{"formula": "RbAgS₃", "case": "thin film exposing the (001) face, ca. 10 Å thick, in the ordered crystal's own setting, outermost S sites occupied by O", "xc": "sX-LDA", "IP [eV]": 4.66}
{"formula": "Ge₈SSe₅Te₂", "sg": "Pm, No. 6", "case": "substitutional Bi impurity at the Te site (site 2 of 2), sublattice concentration 1/4", "xc": "LDA", "substitution energy E_sub [eV]": 1.15}
{"formula": "Mo4InGeC2", "sg": "P-6m2", "xc": "PET-OMat-S (machine-learned potential)", "E_f [eV/atom]": -0.09}
{"formula": "kotulskite (PdTe)", "case": "substitutional Se impurity at the Te site, sublattice concentration 1/16", "xc": "PET-MAD-S 1.6 (machine-learned potential)", "substitution energy E_sub [eV]": 0.24}
{"formula": "NbSn₂S₄Se₂", "sg": "C2/m, No. 12", "case": "2D form, 3-layer slab", "xc": "r²SCAN", "calculated VBM–CBM gap [eV]": 0.00}
{"formula": "Zr₆C₂N", "sg": "P4₂/mnm, No. 136", "xc": "PBEsol", "electronic DOS in a window of about ±0.4 eV centered on the Fermi energy [states/eV per atom]": 0.633, "Voigt–Reuss–Hill shear modulus [GPa]": 90.42, "Young's modulus (Voigt–Reuss–Hill average) [GPa]": 230.8, "C11 [GPa]": 255.7, "C12 [GPa]": 156.8, "C13 [GPa]": 100.9}
{"formula": "LaCu₄P₃", "sg": "P4/mmm, No. 123", "case": "substitutional O impurity at the P site (4-fold site), sublattice concentration 1/12", "xc": "WC", "electronic DOS in a window of about ±0.4 eV centered on the Fermi energy [states/eV per atom]": 0.348}
{"formula": "SrAg₃Ga₂", "sg": "C2/m, No. 12", "case": "(110) surface, t_film = 12.4 Å", "xc": "PBEsol", "work function Φ [eV]": 3.37}